When CoSc2Si2 (No. 127) is calculated with MACE-MPA-0 (machine-learned potential), the volume is 15.8 Å³ per atom. When Ru7Ti3Ta2 (No. 156) is calculated with PBEsol, the volume is 15.1 Å³ per atom. When In2Au3Pd4 (No. 12) is calculated with PBEsol, the volume is 16.4 Å³ per atom. When AlBN2 (P3m1) is calculated with vdW-DF3-opt2, the volume is 8.3 Å³ per atom. When W8Nb (No. 139) is calculated with PET-OMat-S (machine-learned potential), the volume is 16.4 Å³ per atom. When Mg3La4Sc (P4/mmm) is calculated with PBEsol, the volume is 29.8 Å³ per atom. When Mo3W2Nb2 (No. 12) is calculated with PET-OMat-S (machine-learned potential), the volume is 16.5 Å³ per atom. We ran PBEsol on AlAuTe2 (No. 122) and found that its volume is 29.5 Å³ per atom. When Rh4Zr4SbAs3 (No. 215) is calculated with r²SCAN, the volume is 19.2 Å³ per atom. We ran vdW-DF2 on SnAsS (P-1) and found that its volume is 31.3 Å³ per atom. We ran PBEsol on Ag2HgGeSe4 (I-42m) and found that its volume is 25.8 Å³ per atom. When InAgMgSe3 (No. 8) is calculated with PBEsol, the volume is 26.9 Å³ per atom.